DFT results

Calculations on a sheet of NbPtS2Se2 (Pm) (1 layer) with r2SCAN+D3(BJ)+SOC (remark: doubtful) yield a vacuum work function of 5.14 eV. Calculations on a slab model of the (0001) surface of ZrSc3 (~8 Å thick, outermost Sc replaced by Lu) with HSE06 yield a vacuum work function of 3.93 eV.